Simulation summary

Within r2SCAN, KNaTi2Te4 (space group P-3m1) is found to have a bulk elastic modulus of 34 GPa.

Within r2SCAN, AgCuAl2S4 (silver copper aluminum sulfide) (space group I-4) is found to have a bulk elastic modulus of 79 GPa.